Within DFT-HSE06, a native N interstitial (N_i) in BN (boron nitride) (F-43m, No. 216) (charge +1, spin 1, about D2d symmetry, nucleus: N with 1 N at 1.24 Å and 2 B at 1.49 Å, part of the defect and with the most spin, mean of 2 alike) is found to have a ¹⁴N A-tensor eigenvalue of smallest magnitude of -0.84 MHz, a nitrogen-14 hyperfine interaction tensor eigenvalue with the middle absolute value of -10.3 MHz, a largest-magnitude principal component of the nitrogen-14 hyperfine interaction of 50.6 MHz and a core-polarization contribution to the ¹⁴N isotropic hyperfine coupling constant of -22.9 MHz.

Within r2SCAN+rVV10 on rescaled r2SCAN geometries, F trapped at a vacancy of Mo in Mo3Si (Pm-3n) (F next to 3 Mo and 3 Si, including the vacancy's formation, F taken from F2 gas, removed Mo referred to the pure element) (remark: not checked against measurements) is found to have a solution energy without ZPE correction of 0.87 eV and a solution energy including r2SCAN zero-point energy of 0.89 eV.

Within transition-state theory on rev-vdW-DF2//r2SCAN+rVV10, the reaction [C5H4N]* + MoO2Cl2 → Cl* + [C5H4N]MoO2Cl* at a full inhibitor layer of pyridine (bound by pyridine → C5H4N* + ½ H2; 4.5 per nm²) on bare TiN(100) slab (surface cell area 1.78 nm², p = 10 Pa) (remark: not checked against measurements; from a constrained structure, not a true saddle; the adsorbed precursor is ionized, so this holds only at about one per cell; the top may be a constrained point on the way into the layer; with estimated vibrations) is found to have a log k (base 10, k in s⁻¹) for the surface reaction from the adsorbed state at 400 °C of -5.7.

An ordered monolayer of the carboxylic acid C12H24O3 (R-COOH → RCOO* + ½ H2, R = 11-hydroxyundecyl) on (110) face of bare tungsten (4.04 molecules/nm², 2 per cell) was studied in optB88-vdW on rev-vdW-DF2 geometries (remark: this kind of calculation missed its lab check; such changes were mostly too negative; noisy by about 0.05 eV), where its work function shift ΔΦ on coating equals -2.33 eV.

Within r2SCAN+rVV10, titanium-doped o-Hf0.5Zr0.5O2 (Pbcn), dopant content 25% of cation sites (cell and ions relaxed to zero stress, single Hf12Zr12Ti8O64 SQS cell) is found to have an effective coordination number around Ti of 5.5, a mean bond length of titanium atoms of 1.958 Å, an effective coordination number around Hf of 5.8, a mean bond length of hafnium atoms of 2.073 Å, an effective coordination number around Zr of 5.7 and a mean bond length of zirconium atoms of 2.087 Å.

the elementary step Mo(CO)2(NO)* + * → Mo(CO)(NO)* + CO* on Mo(110) was studied in RPBE//rev-vdW-DF2 (remark: this method puts whole depositions too far uphill), where its reaction energy for separately adsorbed reactants and products equals 0.01 eV.

The etch reaction ZrF4(s) + Hhfac(g) → ZrF3(hfac)(g) + HF(g) of bulk solid ZrF4 (C2/c) was studied in RPBE//r2SCAN+rVV10 (remark: only r2SCAN+rVV10 has a lab check's verdict), where its energy of the overall reaction per atom removed equals 0.61 eV.

N on O's site in amorphous In-Ga oxide (In:Ga = 1:2) (at an O site originally bonded to Ga at 1.87 Å, Ga at 1.88 Å, Ga at 2.04 Å) was studied in DD-PBE0 (remark: a learned potential made the glass; not checked against measurements, and a related check on crystals missed; one site in one model), where its (1+/1-) defect level below the bottom of the conduction band equals 1.27 eV and its (1+/1-) defect level above the top of the valence band equals 2.73 eV.

The reaction O-H* + Ru(acac)2(CO)2 → O-Ru(acac)(CO)2* + Hacac (Ru(acac)2(CO)2 = bis(acetylacetonato)dicarbonylruthenium) at a full inhibitor layer of (dimethylamino)trimethylsilane (bound by SiMe3(NMe2) + H* → SiC3H9* + C2H7N; 2.8 per nm²) on amorphous SiO2 with 4.1×10¹⁴ OH/cm² (surface cell area 1.45 nm², p = 10 Pa) was studied in transition-state theory on HSE06-D3(BJ)//r2SCAN+rVV10 (remark: not checked against measurements; from a constrained structure, not a true saddle; one patch of a glass that a learned potential made; the final products' energy is unknown; the slab has a lower form; with estimated vibrations), where its log10 of the net rate per site in s⁻¹ at 150 °C, ignoring competing reactions equals -44.6, its log10 of the net rate per site in s⁻¹ at 250 °C, ignoring competing reactions equals -36.9 and its log10 of the net rate per site in s⁻¹ at 350 °C, ignoring competing reactions equals -31.6.

Within rev-vdW-DF2, the reaction Ru(PhEt)(chd)* → Ru(PhEt)* + chd* on Ru(0001) precovered with 5.0 O per nm² (1.59 nm² cell, PhEt: ethylbenzene, chd: 1,3-cyclohexadiene) (remark: this method missed its lab check on clean surfaces' barriers; DFT didn't follow the whole path) is found to have a forward activation barrier from the adsorbed reactant of 3.85 eV and an E_a,app (from the gas-phase reactant) of 2.03 eV.

Within r2SCAN-D4/SMD//B3LYP-D4, the aqueous oxidation of the Ge-Si bond of Ge(SiH3)(OH)2-SiH3 (a cluster model of SiGe) by HOCl (3 further explicit waters, etchant at 1 mol/L, multistep oxidation) (remark: this method missed its lab check) is found to have a G(reactant complex) − G(separated reactants) at 25 °C of 9.5 kJ mol⁻¹, a ΔG(separated reactants → TS1) for Si-O formation with 2 H transfers at 25 °C of 50.6 kJ mol⁻¹, a relative Gibbs free energy of Int1 (bond unbroken, 25 °C, separated reactants = 0) of 30.6 kJ mol⁻¹, a Gibbs energy of the second intermediate relative to the separated reactants (with the bond whole, 25 °C) of 28.2 kJ/mol, a Gibbs energy of the third transition state relative to the separated reactants (Ge-O forms, Ge-Si breaks and O-Cl breaks, 25 °C) of 42.8 kJ/mol and a product-complex free energy at 25 °C, referenced to the free reactants of -382.5 kJ mol⁻¹.

Within rev-vdW-DF2, Ti7Br16 (Pnnm, No. 58) (remark: has imaginary modes; open d shells are described poorly without a U) is found to have a maximum phonon frequency without non-analytical term correction (NAC) of 316 cm⁻¹, an E_ZPE of 0.028 eV atom⁻¹ and a S_vib at 298 K per mole of formula units of 860.4 J/(mol K).

An O atom (bonded to 4 Zr at 2.16 to 2.34 Å; 2.4 Å into the monoclinic ZrO2 from the interface) in a stack of monoclinic ZrO2(001)/amorphous SiO2 stack was studied in DFT-HSE06 (remark: one small model of the interface), where its IAO atomic charge of oxygen in the electronic ground state equals -0.84 e.

C substituting for O (CO) in m-hafnia (charge +4, at a 3-fold site of O, C1 symmetry, local vibrational mode: the highest of 3, mainly a stretch of O-C) was studied in DFT-r2SCAN (remark: its lab check passed, but had no case like this), where its harmonic vibrational frequency shift on substituting ¹³C for the defect's ¹²C equals -31.1 cm⁻¹ and its harmonic wavenumber shift Δν for ¹⁸O-for-¹⁶O substitution at one oxygen atom 1.30 Å from the defect's carbon equals -23.6 cm⁻¹.

Within HSE06 (partly with r2SCAN force constants) + T-matrix and Boltzmann transport, Ag on C's site in 4H-SiC (P63mc) (4H polytype, hexagonal (h) C site, charge +3, no free-carrier scattering, 1e20 defects/cm³) (remark: the same calculation in r2SCAN missed its lab check on dopants that give free carriers; the defect's scattering is probably a little low; from a small supercell, whose images affect the defect strongly) is found to have a mean defect scattering rate of 2 THz phonons of 160 ns⁻¹, a mean defect scattering rate of 3 THz phonons of 9.1 ns⁻¹, a mean defect scattering rate of 4 THz phonons of 12 ns⁻¹, a mean defect scattering rate of 6 THz phonons of 37 ns⁻¹, a mean defect scattering rate of 8 THz phonons of 120 ns⁻¹ and a mean defect scattering rate of 12 THz phonons of 140 ns⁻¹.

polar orthorhombic (Pca21) Hf0.5Zr0.5O2 with Lu on 3.12% of the cation sites and Ta on 3.12% of the cation sites (stress-free, one quasi-random Hf15Zr15LuTaO64 cell, uniform polarization reversal through the tetragonal structure) was studied in r2SCAN+rVV10 (remark: this method missed its lab check; real films switch at far lower fields), where its E_c (intrinsic, max. path slope, forward) equals 14.4 MV/cm and its intrinsic E_c from the steepest slope of the path (backward) equals 14.5 MV/cm.

Within LAK on r2SCAN geometries, an In atom (bonded to 6 O at 2.09 to 2.38 Å) in InGaZnO4 quenched into the amorphous state at 270 K ps⁻¹ (defect-free, melt-quenched sample 6) (remark: such values missed their lab check, which had only other elements; a learned potential made the glass) is found to have a QCC C_Q for In-115 of 187 MHz.

Within HSE06 on r2SCAN geometries, a Ga atom (bonded to 4 O; 3.65 Å from the defect) at an O vacancy (charge +2; the missing O was bonded to 3 Ga; nearest metals Ga at 2.1 Å, Ga at 2.6 Å, Ga at 2.7 Å, Ga at 3.1 Å and Ga at 3.4 Å) in amorphous In-Ga oxide (In:Ga = 1:5) (remark: such values missed their lab check; a learned potential made the glass; includes a lasting rearrangement of the glass) is found to have a nuclear quadrupole coupling constant C_Q of ⁷¹Ga of -12.7 MHz.

Within r2SCAN+rVV10 with HSE06 band edges, O on Se's site in wurtzite CdSe (P63mc) (with the pure elements as reservoirs) (remark: not checked against measurements) is found to have a formation energy with the Fermi level at midgap of -0.39 eV and a q minimizing the formation energy E_f(q) at E_F = E_g/2 above the VBM of 0.00 e.

the gas-phase dissociation RuEt(CO) → Ru(CO) + C2H5 was studied in CCSD(T)//ωB97X-D3(BJ) (remark: not checked against measurements), where its bond dissociation energy D_0 equals 2.57 eV.

Within DLPNO-CCSD(T)/CBS//B3LYP-D4 plus ωB97M-V/SMD solvation, the aqueous cleavage of the Si-H bond of SiH(SiH3)2-H (a cluster model of silicon) by H3PO4 (3 further explicit waters, etchant at 1 mol/L, direct path with no adduct) (remark: this method missed its lab check; the change with temperature is unreliable) is found to have a per-bond log10 TST rate (rate in s⁻¹) for 1 M etchant at T = 80 °C of -7.6 and a per-bond log10 TST rate (rate in s⁻¹) for 1 M etchant at T = 160 °C of -5.5.

the gas-phase reaction Ag(hfac)(C2H4) → Ag(hfac) + C2H4 (hfac: hexafluoroacetylacetonato) was studied in PBE0-D3(BJ), where its d(Ag-C) to the leaving ligand in the reactant equals 2.202 Å, its total Wiberg-Mayer bond order to the leaving ligand equals 0.65, its QTAIM charge of the leaving ligand in the reactant equals 0.10 e and its vertical bond dissociation energy, electronic energy only equals 140 kJ mol⁻¹.

Within DFT-r2SCAN, an O atom (bonded to 1 In, 1 Ga and 1 Zn; 3.01 Å from the defect) at an O vacancy (charge 0; the missing O was bonded to 2 In and 2 Zn; nearest metals Zn at 1.7 Å, In at 2.2 Å, In at 2.6 Å, Zn at 3.0 Å and Ga at 3.1 Å) in amorphous multicomponent oxide with In, Ga and Zn cations in a mole ratio of 1:1:2 (remark: such values missed their lab check; a learned potential made the glass) is found to have a ¹⁷O QCC (C_Q) of 7.00 MHz and a quadrupole asymmetry parameter η of 0.41.

gaseous Mn(CO) (name: carbonylmanganese) was studied in r2SCAN-D4//ωB97X-D3(BJ) (remark: not checked against measurements), where its vertical ionization energy equals 6.93 eV, its adiabatic electron affinity (EA_a) equals 0.98 eV and its VDE (anion) equals 0.76 eV.